compound  system  functional  remark  result
otherwise H-covered Si(001)-2×1  band of the Si-H stretch of SiH2 bonded to two Si (the higher in wavenumber of 2 such; one mode per cell) at the reacting site before the step Cl* + H* → HCl(g) (with one atom from each of two neighbouring top atoms that aren't dimerised (SiH-Cl and SiH-H); each site atom also has an outer H), 2.4 nm² cell  PBEsol  not checked against measurements; rough, from few k-points  in-plane IR intensity per cell (x + y) 4.3 km/mol
α-cristobalite SiO₂(101) surface with 4.9 single silanol groups per nm²  band of the O-H stretch of weakly hydrogen-bonded OH bonded to Si (the higher in wavenumber of 2 such; one mode per cell) at the reacting site before the step O-MoCl4* + H2O → O-MoCl3(OH)* + HCl (earlier: MoCl5 binds at O-H and loses Cl as HCl), A_cell = 1.6 nm²  PBEsol  not checked against measurements  integrated IR absorption intensity per cell, polarised along the surface normal 3.4 km/mol